DFT results

IrCu3Al8 [C222], +2% equibiaxial strain in (001)
functional: DFT-r2SCAN
lattice constant a: 4.958 Å
lattice constant b: 8.636 Å
lattice constant c: 8.438 Å
density: 5.504 g/cm³
mean distance to the nearest neighbour: 2.544 Å
shortest distance from Ir to its first shell of neighbours: 2.479 Å

GaAs
functional: DFT-PBE
lattice constant a: 5.747 Å
density: 5.061 g/cm³
mean distance to the nearest neighbour: 2.489 Å
shortest distance from As to its first shell of neighbours: 2.489 Å
longest distance from As to its first shell of neighbours: 2.489 Å
observed: a = 5.653 Å (zincblende, 300 K), density = 5.32 g/cm³ (cubic, 298 K)

ordered Hf0.75Zr0.25O2 [P-4m2]
functional: DFT-PBE
lattice constant a: 3.607 Å
lattice constant c: 10.47 Å
density: 9.197 g/cm³
mean distance to the nearest neighbour: 2.079 Å
shortest distance from O to its first shell of neighbours: 2.078 Å
longest distance from O to its first shell of neighbours: 2.080 Å

Ba2TiSnO6 [P4/mmm], +1.5% biaxial strain in the (110) plane
functional: DFT-PBEsol
lattice constant a: 5.748 Å
lattice constant c: 4.134 Å
density: 6.534 g/cm³
mean distance to the nearest neighbour: 2.180 Å
shortest distance from Sn to its first shell of neighbours: 2.064 Å
longest distance from Sn to its first shell of neighbours: 2.113 Å